According to rev-vdW-DF2, the band of the bend of SiH bonded to three Si (2 modes per cell) beside the reacting site before the step SnH4(g) → SnH3* + H* (at two bonded surface atoms (bare Si and bare Si)) on H-terminated Si(110) (apart from the reaction site) (lateral cell size 1.3 nm²) has an intensity-weighted mean harmonic frequency of 603 cm^-1.
According to r2SCAN ΔSCF, N on Ge's site next to Si on Ge's site in diamond-cubic Ge (Fd-3m) (at the measured lattice, charge +1, atom: Si with 1 N at 1.91 Å and 3 Ge at 2.47 Å, part of the defect) (remark: such values missed their lab check; one k-point can split like atoms by about 0.3 eV; the frozen core may make Si's shifts 10 to 20% too large; less sure, as charge may have moved towards the hole) has a Si 2p core-level binding energy shift relative to substitutional Si on the Ge site in charge state 0 of 1.04 eV and a final-state contribution to the Si 2p core-level shift relative to Si on the Ge site in charge state 0 of 0.03 eV.
According to ωB97X-D3(BJ), gaseous Pt(SiF2CH3)(MeCp)(CH3)2 has a net dipole moment of 4.10 D.
At the r2SCAN ΔSCF on r2SCAN+rVV10 geometries level, an N atom (bonded to 2 C and Si; one of 2 alike) of intact adsorbed SiH(NMe2)3 on clean GaAs(110) (areal coverage of 0.74 per square nanometer) (remark: its lab check passed, but had no case like this) shows an E_B(N 1s) (adsorbate-free surface E_vac = 0, calibrated to one experimental line) of 403.99 eV.
At the ωB97X-D3(BJ) level, the transition state of the gas-phase protolysis Rh(C2H4)2Cp + PH3 → Rh(C2H4)2(PH2) + CpH (singlet path) shows a distance between the H and C atoms of the bond being made of 1.34 Å and a Mayer bond order between the bond-forming H and C atoms of 0.49.
At the ωB97X-D3(BJ) level, the gas-phase oxidative addition Ru(cod)(CO)2 + Si2H6 → Ru(SiH3)2(cod)(CO)2 (cod: 1,5-cyclooctadiene) shows a reaction entropy ΔS_r (298 K, 1 bar) of -193.5 J/(mol K) and a ΔZPE of reaction of 15.5 kJ/mol.
According to G0W0@ωB97X-D3(BJ)//ωB97X-D3(BJ), gaseous AsOBr2 (name: dibromooxoarsenic) (remark: not checked against measurements) has a binding energy of the occupied level numbered 13 from the HOMO, degenerate sets counted once of 14.5 eV, a binding energy of the occupied level numbered 14 from the HOMO, degenerate sets counted once of 14.6 eV, a binding energy of the occupied level numbered 15 from the HOMO, degenerate sets counted once of 18.8 eV, a binding energy of the occupied level numbered 16 from the HOMO, degenerate sets counted once of 19.3 eV, a binding energy of the occupied level numbered 17 from the HOMO, degenerate sets counted once of 24.7 eV and a binding energy of the occupied level numbered 18 from the HOMO, degenerate sets counted once of 25.4 eV.
According to RPBE, Mn substituting for Al at the Σ11 (113)[1-10] symmetric tilt grain boundary in L12 Al3Sc (one solute atom per 1.11 nm²) (remark: not checked against measurements) has a solute-induced change in the work of separation per solute atom in the Rice-Wang model, lowest-energy site on either fracture surface (negative = embrittling) of 0.17 eV.
At the RPBE on rescaled rev-vdW-DF2 geometries level, the Sc-terminated ScSi(010) slab with one Sb atom substituted for Sc in its uppermost atomic plane (c < a < b setting, Sb moves off the lattice site on relaxation) (remark: the same calculation in rev-vdW-DF2 missed its lab check on pure metals; metastable, as the impurity lies lower away from the site) shows a substitutional impurity formation energy (μ_Sb set by gaseous SbH3 minus 3/2 H2, μ_Sc by bulk solid Sc) of 0.81 eV and a segregation energy E_seg with respect to the same type of site at a depth of 4.8 Å (negative if this site is favoured) of -1.35 eV.
According to r²SCAN, an In atom (with a share of the trapped electrons; neighbours O at 2.13, 2.26, 2.32, 2.33 and 2.60 Å; nearest metal In at 2.93 Å; 2.01 Å from the defect) at an O vacancy with one H 4.2 Å away (charge -1; as H on metal; the missing O was bonded to 2 In, 1 Ga and 1 Zn; the metals nearest to the vacant site are In at 1.6 Å, In at 2.0 Å, Zn at 2.2 Å, Ga at 3.3 Å and Ga at 3.4 Å) in amorphous InGaZnO4 (remark: a learned potential made the glass; metals trap two of the electrons, and in HSE06 such forms are almost never as stable as charge +1) has an additional s electron count in the atom's sphere compared with its defect-free value of 0.14.
At the HSE06 level, a near-interface Ga dangling bond (three N neighbours) with an extra Cl, Si3N4 on polar-face Al0.25Ga0.75N (depth 0.6 Å in Al0.25Ga0.75N from interface 1 between metal-polar (0001) Al0.25Ga0.75N and Si3N4) (remark: one site in one model; the defect moves or rebonds away from this site; the site was built around H, so may be tight; a lower structure may be missing; the passivant also bonds to other atoms; not checked against measurements) shows an energy gain on capture of a neutral Cl atom from vacuum (Fermi level at the Al0.25Ga0.75N conduction-band minimum, positive if exothermic) of 2.17 eV.
According to LAK on r2SCAN geometries, an O atom (bonded to 1 In, 1 Ga and 1 Zn; 3.15 Å from the defect) at an O vacancy (charge +2; the missing O was bonded to 2 In and 2 Zn; nearest metals Zn at 2.2 Å, Zn at 2.2 Å, Ga at 2.7 Å, In at 2.8 Å and In at 2.9 Å) in amorphous In-Ga-Zn oxide (In:Ga:Zn = 1:1:4) (remark: such values missed their lab check; a learned potential made the glass) has a ¹⁷O QCC (C_Q) of 3.09 MHz.
According to PBEsol on HSE06 geometries, the Si_Al-Ga_Al complex in θ-aluminum(III) oxide (C2/m) (charge 0, spin 1/2, on the Al site with 4 O at a mean 1.77 Å and the Al site with 4 O at a mean 1.77 Å, about C1 symmetry, nucleus: Si with 4 O at 1.66 to 1.72 Å, part of the defect and with the most spin) (remark: this charge is never the stable one) has an integrated spin magnetization in the atom's Voronoi volume of 0.221 electrons.
At the HSE06 level, an O vacancy near the interface of SiO2 on Si3N4 (model 2) (2.2 Å into the amorphous SiO2 from interface 1, at a site bonded to 2 Si) (remark: one site in one model) shows a total spin magnetisation in charge state -1 of 1 μ_B, a shortest distance between Si atoms on opposite sides of the vacancy, charge state -1 of 2.62 Å and a largest local magnetic moment by Hirshfeld analysis, on Si, charge state -1 of 0.44 μ_B.
At the rev-vdW-DF2 with HSE06 band edges level, the Br_S defect in triclinic Ge4Se3S (P-1) (ordered structure, atoms exchanged with the bulk elements) (remark: not checked against measurements) shows a formation energy with the Fermi level at midgap of 0.43 eV and a thermodynamically stable charge state at E_F = E_VBM + E_g/2 of 1 e.
At the HSE06 level, the F_i-Mg_Ga complex in wurtzite gallium mononitride (charge -1, spin 1/2, about Cs symmetry, nucleus: Ga with 4 N at 1.94 to 1.95 Å, 4.15 Å from the atom with the most spin, mean of 2 alike) (remark: the isotropic part lacks core polarization) shows a ⁶⁹Ga A-tensor eigenvalue of least magnitude of 0.12 MHz, a ⁶⁹Ga principal hyperfine coupling constant (second largest in magnitude) of -4.49 MHz and a principal value of A(⁶⁹Ga) with the greatest magnitude of -4.92 MHz.
At the PBEsol ΔSCF on r2SCAN geometries level, the S_N-Mg_Al complex in 2H-aluminium nitride (charge 0, atom: Mg with 4 N at 1.99 to 2.54 Å and 1 S at 2.34 Å, part of the defect) (remark: such values missed their lab check, which had only other elements; the frozen core may make Mg's shifts 10 to 20% too large) shows a Mg 2p core-level binding energy shift relative to substitutional Mg on the Al site in charge state -1 of 0.57 eV.
According to ωB97X-D3(BJ), the transition state of the gas-phase oxidative addition RhCp + H2S → RhHCp(SH) (triplet path) has an imaginary frequency magnitude of 603 cm^-1, a total Hirshfeld charge of the reactant 1 fragment of 0.09 e and a summed atomic spin populations Σρ_spin of the reactant 1 fragment of 1.73.
According to r2SCAN+rVV10, a parallel bilayer of CdI2-type ZnCl2 on PtS2 sliding from AbC AbC to AbC BcA stacking (sites lettered from the bottom, anions in capitals, strained to a common lattice) (remark: not checked against measurements; rough, as the fitted sliding curve is poor; the shear stress is rough) has a peak interlayer shear stress (out of AbC BcA stacking) of 311 MPa.
At the ωB97M-V//ωB97X-D3(BJ) level, the gas-phase dissociative electron attachment e⁻ + Se(NEt2)(OH) → Se(OH)⁻ + NEt2 (remark: not checked against measurements) shows a thermochemical onset at 0 K of 0.47 eV.
According to PBEsol on r2SCAN+rVV10 geometries, an orthorhombic (Pca2_1) ZrO2(001) ferroelectric capacitor with W(110) electrodes at zero bias (8 cation planes thick, bcc W strained to fit the film, abrupt single-domain model, polarization counted from cubic fluorite, with 1/2 O added and 1/2 H added for each outermost cation at its top interface, polarized away from the top interface) (remark: the same calculation in HSE06 missed its lab check) has an n-type Schottky barrier with polarisation pointing away from the interface of 1.17 eV, an n-type SBH (polarization into the interface) of 1.61 eV, a p-type Schottky barrier with polarisation pointing away from the interface of 2.67 eV and a Φ_p (P pointing toward the interface) of 2.22 eV.
According to harmonic transition-state theory on r2SCAN+rVV10//rev-vdW-DF2, the reaction Rh(EtCp)(cod)* → Rh(cyclo[CH2CH2CHCHCH2CHCHCH])(EtCp)* + H* on Rh(211) precovered with 7.3 CO per nm² (1.78 nm² cell, cod: 1,5-cyclooctadiene) (remark: the same calculation in rev-vdW-DF2 missed its lab check on clean surfaces' barriers; the saddle has no imaginary mode on a rigid slab; the slab's lower magnetic state isn't used; may be too fast, as any rise to the separated fragments isn't counted) has a log10(k_1/s⁻¹), forward step, T = 200 °C of 3.1, a log10(k_1/s⁻¹), forward step, T = 300 °C of 4.8, a log10(k_1/s⁻¹), forward step, T = 400 °C of 6.0 and a log10 of the reactive sticking coefficient at 300 °C, neglecting site blocking by the layer of 0.0.
According to r2SCAN+rVV10, the reaction Ga-O + HF → Ga-F + H-O of one molecule with one Ga-O bond in a-Ga2O3 (bare site, d(Ga–O) = 1.78 Å at one site picked for a low product energy, attacked Ga coordination 4 O, leaving O coordination 2 Ga, ∠ to bond 140°) (remark: a learned potential made the glass) has a net Bader charge of the gallium atom under attack of 1.94 e and a Bader effective charge of the departing O atom of -1.29 e.
At the rev-vdW-DF2//r2SCAN+rVV10 level, the removal of one surface atom as NF3(g) on cubic-phase TaN (100) surface, bare before adsorption, with 7.8 × 10¹⁴ F atoms/cm² adsorbed (lateral cell area of 0.77 nm²) (remark: not checked against measurements; an upper bound; r2SCAN+rVV10's magnetism here may be an artefact; the starting surface has a lower form) shows an energy cost of removal at the easiest site found, with any ligands abstracted from the surface of 13.67 eV.
According to HSE06, the Si_B-O_N complex in c-boron nitride (charge +1, spin 1/2, about Cs symmetry, nucleus: B with 4 N at 1.55 to 1.57 Å, 2.39 Å from the atom with the most spin, mean of 2 alike) (remark: this charge is never the stable one; in a test radical the isotropic part was over 25% off the all-electron value) has a ¹¹B isotropic HFCC of 16.8 MHz and a b(¹¹B) (A∥ = a + 2b) of 1.90 MHz.
According to harmonic transition-state theory on rev-vdW-DF2, the transfer of one acetylacetonate ligand from adsorbed Co(acac)3 to the Co(0001) surface to leave adsorbed Co(acac)2 (acac: acetylacetonate) (remark: this method missed its lab check on barriers; close to its periodic image, so may depend on the cell's size; it probably has a faster way to split; no saddle, and the path may rise further) has a log10(k_1/s⁻¹), forward step, T = 200 °C of 9.9, a log10(k_1/s⁻¹), forward step, T = 300 °C of 10.4, a log10(k_1/s⁻¹), forward step, T = 400 °C of 10.7, a log10 of the reverse rate constant in s⁻¹ at 300 °C, per site at unit coverages of 6.8 and a log10 of the reactive sticking coefficient at 300 °C of 0.0.
At the dielectric-dependent r2SCAN hybrid on r2SCAN geometries level, Al on Cd's site at the Cd core of the 30° Shockley partial in CdTe (F-43m) (Burgers vector 1/6⟨112⟩, line along ⟨110⟩, glide plane (111), core structure: glide set, unreconstructed, one defect per 18.5 Å of line) (remark: the same calculation in r2SCAN missed its lab check in Si; only the best place tried, as it's hardly bound or is repelled; includes the potential of a charged line, which depends on the cell) shows a defect–dislocation interaction energy at defect charge q = +1, with attraction counted as positive of -0.16 eV.
According to harmonic transition-state theory on r2SCAN+rVV10//rev-vdW-DF2, the reaction Ni(iPr-dad)2* → Ni(iPr-dad)* + iPr-dad* on Ni/Si-terminated NiSi(111) precovered with 0.6 iPr-dad per nm² (1.54 nm² cell, iPr-dad: 1,4-diisopropyl-1,4-diazabutadiene) (remark: the same calculation in rev-vdW-DF2 missed its lab check on clean surfaces' barriers; the layer rearranges into a higher form than its reference, and a lower one may exist; DFT didn't follow the whole path; may be too fast, as any rise to the separated fragments isn't counted) has a log10(k_1/s⁻¹), forward step, T = 200 °C of 5.3, a log10(k_1/s⁻¹), forward step, T = 300 °C of 6.7 and a log10(k_1/s⁻¹), forward step, T = 400 °C of 7.7.
According to DD-r2SCAN, the C_O defect in bixbyite diindium trioxide (Ia-3) (total magnetic moment 1 μB for q = +5 and 0 μB for q = +4, metastable configuration at q = +4) (remark: it has rearranged away from the named sites; one charge is never the lowest (negative U); the same atoms are lower as another defect; an unsure charge correction; the host also self-traps holes; such values missed their lab check) has a vertical optical emission energy, defect to valence band, charge +4 before capture of 1.13 eV.
At the HSE06-D3(BJ)//r2SCAN+rVV10 level, the etch step (*O)SiCl3 + HCl(g) + H2O(g) → *OH + H2O(g) + SiCl4(g) (HCl breaking the last Si-O back bond, with H2O as the proton's relay; once the site has reacted with 2 HCl) on α-cristobalite SiO2(101) with a surface chlorine density of 4.9 nm⁻² (periodic slab with a lateral area of 1.63 nm²) (remark: not checked against measurements) shows a combined adsorption energy E_ads of both molecules in the pre-reaction complex (negative if favourable) of -0.62 eV, an energy of the separated products relative to the separated reactants of 0.44 eV, a reaction energy from separated reactants to adsorbed products of -0.71 eV and an energy required to desorb both gaseous products of 1.15 eV.
According to PBEsol, Sc at the coincidence interface of Mo(110) with N-terminated TiN(111) (one solute atom per 0.98 nm², matched at 14:13 surface cells, rotated by 0.8°, TiN strained by 0.2% and -2.7%) (remark: not checked against measurements; an idealized interface, with no sites tried inside the TiN) has a solute segregation energy to the lowest-energy site from a substitutional site in bulk Mo (negative if bound) of -1.66 eV.
At the r2SCAN on HSE06 geometries level, the Va_Hf-W_Hf complex in monoclinic hafnium(IV) oxide (P21/c) (charge -3, spin 1/2, about C1 symmetry, nucleus: O with 1 W at 1.85 Å and 1 Hf at 2.01 Å, 1.85 Å from the atom with the most spin) shows an integrated spin magnetization in the atom's Voronoi volume of 0.082 electrons.